1. Sc3TiSn2N2 [P3m1, trigonal], (0001) plane strained biaxially by +1.6%: DFT (r2SCAN) strain perpendicular to the (0001) plane -0.775 %
2. Rb2KAs [P6_3/mmc, hexagonal], (0001) plane strained biaxially by -0.5%: hybrid DFT (HSE06) strain perpendicular to the (0001) plane 0.240 %
3. Hf2CN4 [P-3m1, trigonal], (0001) plane strained biaxially by +3%: hybrid DFT (HSE06) strain perpendicular to the (0001) plane -1.934 %
4. BiSnPS6 [R3, rhombohedral], (0001) plane strained biaxially by +1.5%: r2SCAN+D3(BJ) strain perpendicular to the (0001) plane -1.763 %
5. HfTe2 [P6_3mc, hexagonal], (0001) plane strained biaxially by +1.6%: r2SCAN+D3(BJ) strain perpendicular to the (0001) plane -0.842 %
6. WTi2Mo2C5 [R3m, rhombohedral], (0001) plane strained biaxially by -2.4%: DFT (r2SCAN) strain perpendicular to the (0001) plane 2.021 %
7. Nb3Ru4In [R-3m, rhombohedral], (0001) plane strained biaxially by -1.5%: DFT (r2SCAN) strain perpendicular to the (0001) plane 1.527 %
8. Pb6SSe4Te [P3m1, trigonal], (0001) plane strained biaxially by -1.2%: hybrid DFT (HSE06) strain perpendicular to the (0001) plane 1.226 %